Within PBEsol, Li2GeMoN4 (I-4) (+1% biaxial strain in the (001) plane) (remark: without LO-TO splitting) is found to have a highest Γ-point phonon frequency of 911 cm⁻¹. Cu<sub>2</sub>LaP<sub>2</sub> (I4/mmm) was studied in PET-OMat-S (machine-learned potential) (remark: without LO-TO splitting), where its highest Γ-point phonon frequency equals 272 cm⁻¹.